compound & symmetry & method & remark & result \\
\hline
CaGaTiN$_3$(310) surface & Cc, #9 & DFT-r2SCAN & may be polar & surface energy 1.74 J/m² \\
Zn2HfTiN4 & Cc & DFT-PBEsol & - & volume 11.2 Å³ per atom \\